Computed values

β-Si$_3$N$_4$, Au$_{Si}$, net spin moment: 0 μB for charge -1, 1 μB for charge -2, metastable defect configuration for charge -1 by DD-r2SCAN (remark: a lower electronic state was found; such barriers missed their lab check, and real ones can be far lower) → Marcus hole-capture barrier, q = -2 1.21 eV
baddeleyite-type HfO$_2$, F$_{i}$, net spin moment: 1 μB for charge 0, 0 μB for charge -1, metastable defect configuration for charge 0 by r²SCAN (remark: from an extrapolated curve; such barriers missed their lab check, and real ones can be far lower) → non-radiative electron-capture barrier by Marcus theory, starting from charge state 0 1.31 eV
wurtzite AlN (space group P63mc), Si on N's site, net spin 2 μB at charge +1 and 1 μB at charge 0 by HSE (remark: the carrier changes its orbital on the way; such barriers missed their lab check, and real ones can be far lower) → non-radiative electron-capture barrier by Marcus theory, starting from charge state +1 2.13 eV, Marcus hole-capture barrier, q = 0 0.72 eV
A-La$_2$O$_3$, Va$_{La}$, net spin moment: 0 μB for charge -1, 1 μB for charge -2, metastable defect configuration for charge -2 by HSE (remark: a lower electronic state was found; one charge is never the lowest (negative U); the carrier changes its orbital on the way; one vibration describes it poorly; such barriers missed their lab check, and real ones can be far lower) → non-radiative electron-capture barrier by Marcus theory, starting from charge state -1 0.00 eV
α-GaN, Va$_{Ga}$–Sn$_{Ga}$ complex, overall spin moment 3 μB when the defect charge is +1, 2 μB when it is 0 by HSE (remark: the spin is unsure; such barriers missed their lab check, and real ones can be far lower) → non-radiative electron-capture barrier by Marcus theory, starting from charge state +1 1.31 eV, Marcus hole-capture barrier, q = 0 0.04 eV
diamond-cubic Ge, Va$_{Ge}$–Bi$_{Ge}$ complex, overall spin moment 2 μB when the defect charge is -1, 1 μB when it is -2 by r²SCAN (remark: the spin is unsure; depends on the cell's size; such barriers missed their lab check, and real ones can be far lower) → non-radiative electron-capture barrier by Marcus theory, starting from charge state -1 0.30 eV, Marcus hole-capture barrier, q = -2 0.54 eV
4H-SiC, Va$_{Si}$–Va$_{Si}$ complex, Si(k) and Si(k) sites, total magnetization 2 μ_B (q = 0) and 3 μ_B (q = -1) by DD-r2SCAN (remark: the same atoms are lower as another defect; the spin is unsure; may be a broken-symmetry spin state; other motions may carry the capture; such barriers missed their lab check, and real ones can be far lower) → non-radiative electron-capture barrier by Marcus theory, starting from charge state 0 0.88 eV
alpha-Al2O3 (space group R-3c), P on O's site, net spin 1 μB at charge +4 and 0 μB at charge +3 by HSE (remark: it has rearranged away from the named sites; an unsure charge correction; such barriers missed their lab check, and real ones can be far lower) → non-radiative electron-capture barrier by Marcus theory, starting from charge state +4 1.72 eV, ΔE$_b$ for hole capture, q = +3 (classical, from potential energy curves along the configuration coordinate) 0.39 eV, Marcus hole-capture barrier, q = +3 0.25 eV
C (space group Fd$\bar{3}$m, No. 227), F$_{C}$, overall spin moment 2 μB when the defect charge is -1, 1 μB when it is -2 by HISS (remark: such barriers missed their lab check, and real ones can be far lower) → non-radiative electron-capture barrier by Marcus theory, starting from charge state -1 0.11 eV
diamond cubic Si (space group Fd$\bar{3}$m, No. 227), Se$_{Si}$, overall spin moment 1 μB when the defect charge is +1, 0 μB when it is 0 by DD-r2SCAN (remark: such barriers missed their lab check, and real ones can be far lower) → non-radiative electron-capture barrier by Marcus theory, starting from charge state +1 0.95 eV
HfZrO4 (space group Pc), Pt on Hf's site, net spin 1 μB at charge -5 and 0 μB at charge -6 by r²SCAN (remark: it has rearranged away from the named sites; one charge is never the lowest (negative U); an unsure charge correction; the host also self-traps holes; such barriers missed their lab check, and real ones can be far lower) → Marcus hole-capture barrier, q = -6 1.41 eV
alpha-quartz SiO$_2$ (space group P3$_2$21, No. 154), Va$_{Si}$, net spin moment: 0 μB for charge 0, 1 μB for charge -1, metastable defect configuration for charge 0 by HISS (remark: may be a broken-symmetry spin state; one charge is never the lowest (negative U); one vibration describes it poorly; the carrier changes its orbital on the way; such barriers missed their lab check, and real ones can be far lower) → Marcus hole-capture barrier, q = -1 0.54 eV
zinc-blende GaAs (space group F$\bar{4}$3m, No. 216), Cr$_{Ga}$, overall spin moment 3 μB when the defect charge is 0, 4 μB when it is -1 by HISS (remark: such barriers missed their lab check, and real ones can be far lower) → non-radiative electron-capture barrier by Marcus theory, starting from charge state 0 1.75 eV, Marcus hole-capture barrier, q = -1 0.23 eV
bixbyite In$_2$O$_3$, Fe$_{In}$, 6-coordinate In site, mean In–O bond length 2.18 Å, spin-only moments 3 μB (charge +2) and 4 μB (charge +1), charge +1 in a higher-lying local minimum by HSE (remark: a lower electronic state was found; the carrier changes its orbital on the way; such barriers missed their lab check, and real ones can be far lower) → non-radiative electron-capture barrier by Marcus theory, starting from charge state +2 0.43 eV
β-Ga$_2$O$_3$, Va$_{O}$, 3-coordinate O site, mean O–Ga bond length 1.91 Å, spin-only moments 0 μB (charge +2) and 1 μB (charge +1), charge +2 in a higher-lying local minimum by r²SCAN (remark: one charge is never the lowest (negative U); one vibration describes it poorly; the host also self-traps holes; from an extrapolated curve; such barriers missed their lab check, and real ones can be far lower) → Marcus hole-capture barrier, q = +1 0.01 eV
monoclinic ZrO$_2$, Ru$_{Zr}$, net spin moment: 1 μB for charge -3, 0 μB for charge -4, metastable defect configuration for charge -3 by HISS (remark: one charge is never the lowest (negative U); a lower electronic state was found; the carrier changes its orbital on the way; one vibration describes it poorly; the host also self-traps holes; such barriers missed their lab check, and real ones can be far lower) → Marcus hole-capture barrier, q = -4 1.87 eV
InGaZnO$_4$ (space group P2/m, No. 10), F$_{i}$, ordered cation arrangement, net magnetization 3 μB (q = +2), 2 μB (q = +1), local-minimum rather than ground-state structure for q = +1 by r²SCAN (remark: the same atoms are lower as another defect; one charge would lose its carrier to a band; depends on the cell's size; such barriers missed their lab check, and real ones can be far lower) → Marcus hole-capture barrier, q = +1 0.36 eV
wurtzite ZnO (space group P6$_3$mc, No. 186), N$_{O}$, overall spin moment 2 μB when the defect charge is +3, 1 μB when it is +2 by HSE (remark: one charge is never the lowest (negative U); such barriers missed their lab check, and real ones can be far lower) → non-radiative electron-capture barrier by Marcus theory, starting from charge state +3 0.06 eV, ΔE$_b$ for hole capture, q = +2 (classical, from potential energy curves along the configuration coordinate) 0.05 eV, Marcus hole-capture barrier, q = +2 0.06 eV